1. Nb2CoAl3 (Cmmm): DFT-LDA (remark: doubtful: it includes the strain energy of another functional's geometry) ΔH_f -0.3 eV atom⁻¹
2. TiOF (P41212): PBEsol+SOC average DOS within approximately ±0.4 eV of the Fermi level 0.620 states/eV per atom, maximum spin magnetic moment on a single atom 0.888 μB, largest single-atom μ_orb (magnitude) 0.020 μB
3. Bi2CdSn2 (I4/mmm): vdW-DF3-opt1 average DOS within approximately ±0.2 eV of the Fermi level 0.532 states/eV per atom
4. Co2InTi2 (P4/mbm): DFT-LDA average DOS within approximately ±0.2 eV of the Fermi level 0.830 states/eV per atom
5. O6Sc2SrZr (P4/mmm): MACE-MPA-0 (machine-learned potential) (remark: without LO-TO splitting) top zone-centre optical mode 831 cm-1
6. MgLaCo2Sb2 (P-3m1): PET-OMat-S (machine-learned potential) mean atomic volume 20 A^3/atom
7. BrRhSe (P3m1): DFT-LDA C33 30.16 GPa, C44 12.54 GPa, Hill-averaged Poisson ratio 0.286
8. Hf2NiPtSi4 (Pm), +0.75% biaxial strain in the (001) plane: r2SCAN meta-GGA longest Hf–X distance (X = first-shell neighbor) 3.544 Å, relative change in the (001) interplanar spacing -0.896 %
9. H2Ca2O3 (P-3m1), -0.8% uniaxial strain along [11-20]: ωB97X calculated direct gap E_g,dir 10.44 eV, optical transition energy (median) 17.00 eV
10. hexagonal CsNiF3 (P63/mmc), spins ferromagnetic: SCAN0 magnetic moment per atom 0.4 μ_B/atom [measured: CsNiF3 (phase not stated): saturation moment per atom 0.12 μB (4.2 K, not the form ordering near 2.7 K)]
11. Al4As4B3Sb3 (R3m): PET-MAD-S 1.6 (machine-learned potential) softest optical mode frequency at q = 0 (negative if unstable) 37.84 cm-1
12. CoFePt6 (I4/mmm): SevenNet-0 (machine-learned potential) softest optical mode frequency at q = 0 (negative if unstable) 24.13 cm-1
13. Nb2Ni3Si4 (P-3m1): r2SCAN meta-GGA mean atomic volume 14 A^3/atom
14. Zr3MoRu2Si3 (Amm2), -1.5% uniaxial strain along [001]: r2SCAN meta-GGA lattice constant a 3.525 Å, unit cell dimension b 11.90 Å, lattice parameter c 6.863 Å, crystal density 7.565 g cm⁻³, average nearest-neighbor distance 2.577 Å, shortest bond length from Si to its first coordination sphere 2.442 Å
15. NpSi3 (P4/mmm), +2.4% biaxial strain in the (001) plane, other dimensions held: HSE06 hybrid DFT calculated energy gap 0.0 eV
16. CoRhRu (P3m1): TM magnetic moment per atom 0.7 μ_B/atom